First-principles data

Calculations on Be on Al's site next to Hf on Al's site in wurtzite AlN (P63mc) (charge -1, spin 1/2, about C1 symmetry, nucleus: Hf with 5 N at 2.00 to 2.74 Å, part of the defect and with the most spin) with PBEsol on HSE06 geometries (remark: hardly checked against measurements for such a metal; the orbital term is left out, and may be large; the isotropic part lacks core polarization) yield an isotropic component of the ¹⁷⁷Hf hyperfine tensor of 96.0 MHz and a dipolar ¹⁷⁷Hf hyperfine coupling constant T (A∥ = a$_{iso}$ + 2T) of 15.9 MHz.

With DD-PBE0 on HSE06 geometries, we obtain for the La–Zr complex (La$_{\mathrm{Al}}$–Zr$_{\mathrm{Al}}$) in alpha-aluminium oxide (No. 167) (charge +2, spin 1/2, about C1 symmetry, nucleus: Al with 6 O at 1.77 to 2.24 Å, 2.24 Å from the atom with the most spin) a ²⁷Al nuclear quadrupole coupling constant (NQCC) of -8.24 MHz and a Voronoi spin population of the atom of -0.007 electrons.

With r2SCAN molecular dynamics, we obtain for the recoil ejection of O from the surface of fluorinated bixbyite In2O3(111), with 10.1 F per nm² (kick along the outward normal to the O atom, which has 4 O-In bonds to the surface and lies 2.36 Å below the highest atom, 1.78 nm² cell at 0 K) (remark: not checked against measurements; from the kinematics of one elastic head-on hit from behind, so not a sputtering threshold) a minimum He ion energy needed to transfer the threshold recoil energy of 13.0 eV, a minimum Ne ion energy needed to transfer the threshold recoil energy of 8.41 eV, a minimum Ar ion energy needed to transfer the threshold recoil energy of 10.2 eV, a minimum Kr ion energy needed to transfer the threshold recoil energy of 15.4 eV, a minimum Xe ion energy needed to transfer the threshold recoil energy of 21.4 eV and a minimum incident electron energy to transfer the threshold recoil energy of 57.3 keV.

With r²SCAN, we obtain for interstitial H in amorphous In-Si oxide (In:Si = 5:1) (charge -1, as a hydroxyl whose O is bonded to Si at 1.68 Å, In at 2.30 Å, with the next O 2.1 Å from H) (remark: a learned potential made the glass; this method's wavenumbers just missed their lab check) a harmonic O–H bond-stretching wavenumber of 3499 1/cm, an O-H bond length of 0.978 angstrom and a Bader charge on H of 0.64 e.

Calculations on the reaction O-H* + HfCp(NMe2)3 → O-Hf(C5H5)(NMe2)2* + HNMe2 (first ligand exchange) on amorphous InGaZnO$_4$ surface with 6.9 OH groups per square nanometer (1.16 nm² cell) with HSE06-D3(BJ)//r2SCAN+rVV10 (remark: not checked against measurements; one patch of a glass that a learned potential made) yield an energy change on reactant adsorption (adsorbed minus separated) of -2.49 eV, a reaction energy from separated reactants to separated products of -1.72 eV, a reaction energy ΔE at the best site sampled, with reactants and products at infinite separation of -2.48 eV, an energy of reaction with all products still adsorbed, relative to the isolated reactants of -2.23 eV and an energy change on desorption of the product molecule (adsorbed → gas) of 0.52 eV.

Calculations on a surface Si atom (bonded to Si and 2 Ge, and to Si of the adsorbate; 0.1 Å below the adsorbate-free surface's top heavy atom) beside the adsorbed product of the step Si-H* + Si2Cl6 → Si-Si(SiCl3)Cl2* + HCl (SiCl3 = trichlorosilyl) on (100)-oriented Si$_{0.5}$Ge$_{0.5}$ in the 2×1 dimer reconstruction with one chemisorbed H at every dimer atom (coverage 0.82 per nm²) with HSE06 ΔSCF on r2SCAN+rVV10 geometries (remark: its lab check passed, but had no case like this; one random arrangement of the alloy; the product may have lower forms) yield a Si 2p3/2 core ionization energy (relative to the vacuum level of the surface with no adsorbate, calibrated using one experimental peak) of 104.17 eV and a Si 2p3/2 core-level shift with respect to the substrate line of 0.17 eV.

Calculations on a Mg-on-Si substitution in beta-carborundum (net spin 2 μB at charge 0 and 1 μB at charge -1) with HSE06 + one-dimensional multiphonon theory (remark: from an extrapolated curve; other routes probably dominate; such values missed their lab check badly, and real capture can be far faster) yield an electron trapping cross-section at 300 K, direct multiphonon mechanism, trap charge 0 before capture of 3.8e-21 cm², an electron trapping cross-section at 150 K, direct multiphonon mechanism, trap charge 0 before capture of 1.9e-21 cm², an electron trapping cross-section at 450 K, direct multiphonon mechanism, trap charge 0 before capture of 1e-20 cm², a direct multiphonon electron capture coefficient at 300 K for the defect in charge state 0 of 7.9e-14 cm³/s, an activation energy of the electron capture cross-section near 300 K, charge state 0 of 0.05 eV and a hole capture cross section by direct multiphonon emission at 300 K for the defect in charge state -1 of 5.6e-15 cm².

Calculations on a C atom (in C2H3O2; bonded to 3 H and C) of the adsorbed product of the step OH* + AcOH → OAc* + H2O on hydroxylated anatase TiO$_2$(001) at a terminal OH coverage of 4.7 nm⁻² (coverage 0.78 per nm²) with r2SCAN ΔSCF on r2SCAN+rVV10 geometries (remark: the real surface's full reconstruction is left out; the product may have lower forms) yield a C 1s core ionization energy (relative to the vacuum level of the surface with no adsorbate, calibrated using one experimental peak) of 290.50 eV.

With harmonic transition-state theory on optB88-vdW//rev-vdW-DF2, we obtain for the reaction CH2CH* → C2H2* + H* on Co/Si-terminated CoSi2(110) (remark: the same calculation in rev-vdW-DF2 missed its lab check on barriers) a log10(k$_f$/s⁻¹) at 200 °C of 5.3, a log10(k$_f$/s⁻¹) at 300 °C of 6.6, a log10(k$_f$/s⁻¹) at 400 °C of 7.5 and a log10 of the reverse rate constant in s⁻¹ at 300 °C, per site at unit coverages of 7.6.

Calculations on an MFM capacitor at V = 0 (film: Pca21 HfO$_2$ (001), both electrodes: Mo (110)) (8 cation planes thick, bcc Mo strained to fit the film, abrupt single-domain model, polarization counted from cubic fluorite, with 1 O added for each outermost cation at its top interface) with PBEsol on r2SCAN+rVV10 geometries (remark: not checked against measurements; such voltages were far off in lab checks, mostly with the wrong sign) yield a built-in potential at zero displacement field (top minus bottom electron barrier) of -0.01 V.

Calculations on wurtzite AlN with Si on 6.25% of the cation sites and compensating vacancies on 2.08% of the cation sites ((0001) film at 0% biaxial strain, one quasi-random Al44Si3N48 cell, uniform polarization reversal through the layered hexagonal structure) with r²SCAN (remark: not checked against measurements) yield an energy barrier to polarisation reversal, ΔE$_b$ of 412.6 meV per formula unit, an E$_{reversed}$ − E$_{initial}$ (dopants fixed in place) of -0.3 meV per formula unit and a c-axis spontaneous polarization, half the polarization change on switching of 136.4 μC/cm2.

Calculations on hydrogen interstitial near the heterointerface of an amorphous La$_2$O$_3$ film on amorphous SiO$_2$ (1.6 Å into the amorphous La2O3 from interface 2, bonded to 1 La + 1 O at charge +1, bonded to 4 La at charge -1) with TASK (remark: one site in one model; includes a wider rearrangement of the stack; the H stays a proton, with its electrons on the stack's own atoms; not converged with the cell's size; its depth differs with its charge; the same calculation in HSE06 missed its lab check) yield an effective correlation energy U_eff at charge state 0 of -2.32 eV.

Calculations on a Ga atom (bonded to 4 O and 1 H; to 5 O without the defect; 1.82 Å from the defect) at an O vacancy holding one H (charge -1; as H on metal; the missing O was bonded to 1 In, 1 Ga and 1 Zn; nearest metals Zn at 2.2 Å, Ga at 2.2 Å, In at 2.5 Å, Ga at 2.8 Å and Zn at 3.1 Å) in amorphous In-Ga-Zn-O (In:Ga:Zn = 1:4:1) with LAK on r2SCAN geometries (remark: such values missed their lab check; a learned potential made the glass; it may ionize in a larger cell; metals trap two of the electrons, and in HSE06 such forms are almost never as stable as charge +1) yield a C_Q(⁷¹Ga) of -11.6 MHz.

With harmonic transition-state theory on RPBE//rev-vdW-DF2, we obtain for acac_ad + H$_2$O$_2$_ad → Hacac_ad + OOH_ad on the (111) surface of Pt (Hacac: acetylacetone (enol), acac: acetylacetonate) a log10 of the reverse rate constant in s⁻¹ at 300 °C, per site at unit coverages of 13.1.

With r²SCAN, we obtain for an In atom (bonded to 5 O; 2.92 Å from the defect) at two interstitial H from a split H2 (charge 0; as one H on metal and a hydroxyl; the metals nearest to either H are Zn at 1.7 Å, Zn at 2.0 Å, In at 2.5 Å, In at 2.6 Å and In at 2.6 Å) in amorphous In-Ga-Zn-O (In:Ga:Zn = 5:1:3) (remark: such values missed their lab check, which had only other elements; a learned potential made the glass) a ¹¹⁵In quadrupolar coupling constant C_Q of -230 MHz and a quadrupolar asymmetry parameter η$_Q$ of 0.48.

Calculations on vacancy-mediated migration of Sc in Mo$_3$Al intermetallic (No. 223) (on Mo's site, paired with a vacancy of Mo) with RPBE on r2SCAN geometries (remark: the same calculation in r2SCAN missed its lab check; an upper bound) yield an activation energy for diffusion with a frozen-in vacancy concentration of 2.97 eV.